Simulation summary

Formula & Space group & Case & Theory & Result \\
\hline
bixbyite In2O3 & Ia-3 & Ir on In's site, charge +2, spin 1, on the In site with 6 O at a mean 2.18 Å, about Ci symmetry & r²SCAN on HSE06 geometries & total spin population on the In atoms 0.05 electrons; total spin population on the Ir atoms 1.15 electrons; total spin population on the O atoms 0.80 electrons \\
InP (indium(III) phosphide) & - & vacancy–oxygen defect pair (VIn–OP), charge -1, spin 1/2, about Cs symmetry & PBEsol on HSE06 geometries & total spin population on the In atoms 0.06 electrons; total spin population on the O atoms 0.00 electrons; total spin population on the P atoms 0.93 electrons \\